First-principles data

Formula  Case  Functional  Remark  Bond dissociation energy at 0 K [eV]
gas-phase dissociation AsMe3 → AsMe2 + CH3  -  CCSD(T)//ωB97X-D3(BJ)  not checked against measurements  2.74
the gas-phase dissociation Co(acac)2 → Co(acac) + acac  acac: acetylacetonato  PBE0-D3(BJ)//ωB97X-D3(BJ)  not checked against measurements  4.60